Computed values

When Mo substituting for Te in InSiTe3 in P-31m (1 in 18) is calculated with HSE06 (remark: doubtful), the total spin moment per cell is 2 Bohr magnetons.